Simulation summary

K2Au3 (space group Immm), +3.6% biaxial strain in the (001) plane; DFT-PBEsol; electronic density of states near the Fermi level (within about 0.2 eV): 0.208 states/eV per atom; average in-plane stress (tensile positive): 4.063 GPa